Calculated properties

With r2SCAN meta-GGA, we obtain for the (213) surface plane of NiTaV (No. 38) (spin-restricted) a γ_surf of 2.88 J/m2.
Calculations on the (100) surface plane of inverse perovskite AlNTi₃ with r2SCAN meta-GGA yield a γ_surf of 1.80 J/m2.
With r2SCAN meta-GGA, we obtain for the (123̄2) surface plane of AsInO₃ (No. 160) a γ_surf of 0.84 J/m2.
With r2SCAN meta-GGA, we obtain for the (011) surface plane of Cr₂Ga₆Zr₃ (No. 59) a γ_surf of 1.57 J/m2.
With r2SCAN meta-GGA, we obtain for the (022̄1) surface plane of Ge₅Mn₁₂ (No. 155) a γ_surf of 1.31 J/m2.
With r2SCAN+U, we obtain for the (120) surface plane of bridgmanite (magnesium metasilicate) a γ_surf of 1.14 J/m2.
Calculations on the (110) surface of stannite Cu2ZnGeS4 (I-42m) with r2SCAN meta-GGA (remark: may be polar) yield a γ_surf of 0.62 J/m2.
Calculations on the (133̄) surface plane of CuGe₂P₃ (No. 9) with r2SCAN meta-GGA yield a γ_surf of 0.91 J/m2.
Calculations on the (100) surface of Y2Ru (I4/mcm) with r2SCAN meta-GGA yield a γ_surf of 0.90 J/m2.
Calculations on the (210) surface of AlTiNbO6 (P42nm) with r2SCAN meta-GGA yield a γ_surf of 1.31 J/m2.
With r2SCAN meta-GGA, we obtain for the (110) surface plane of CaIr₃Si₂ (No. 74) a γ_surf of 2.04 J/m2.
With r2SCAN+rVV10, we obtain for the (131) surface plane of Ho₄InS₂ (No. 63) a γ_surf of 1.24 J/m2.
With r2SCAN meta-GGA, we obtain for the (100) surface plane of FeZn (No. 123) a γ_surf of 1.97 J/m2.
With r2SCAN meta-GGA, we obtain for the (101̄1) surface plane of HfMoP (No. 189) a γ_surf of 2.65 J/m2.
Calculations on the (011) surface plane of GeI₃ (No. 62) with r2SCAN+rVV10 yield a γ_surf of 0.12 J/m2.
Calculations on the (021) surface plane of AsPSnZn (No. 9) with r2SCAN+rVV10 (remark: may be polar) yield a γ_surf of 0.98 J/m2.